{"formula": "Nb4Fe2NiPtSn4", "sg": "I-4", "xc": "HSE06", "heat of formation [eV per atom]": -0.18}
{"formula": "S4 Te1 Zr1", "case": "two-dimensional (2D) nanosheet", "xc": "LDA", "EA [eV]": 5.24}